Computed values

r²SCAN run on m-hafnium(IV) oxide, substitutional lutetium on the hafnium site adjacent to substitutional tin on the hafnium site (LuHf–SnHf), defect charge of -1 finished: O Bader charge (mean of 2 atoms, 3.1 Å from defect centre) = -1.33 e, QTAIM charge of a single Hf atom 3.1 Å away from the defect centre = 2.65 e, QTAIM charge of a single O atom 3.2 Å away from the defect centre = -1.35 e, QTAIM charge of a single O atom 3.6 Å away from the defect centre = -1.34 e, QTAIM charge of a single O atom 3.9 Å away from the defect centre = -1.37 e, QTAIM charge of a single O atom 4.0 Å away from the defect centre = -1.35 e